Computed values

zinc-blende GaAs (space group F-43m), Zr on Ga's site, charge +1, no free-carrier scattering / r2SCAN + T-matrix and Boltzmann transport (remark: this method missed its lab check on dopants that give free carriers; the defect's scattering is probably a little low) / defect density required to reduce the lattice thermal conductivity by 10% at 300 K 9e+18 cm^-3 / defect density required to reduce the lattice thermal conductivity by 50% at 300 K 1.5e+20 cm^-3